First-principles data

| formula | symmetry | method | mean layer spacing [Å] |
|---|---|---|---|
| Hf₄ZrS₄Se₆ | Cm | r2SCAN+D3(BJ) | 6.108 |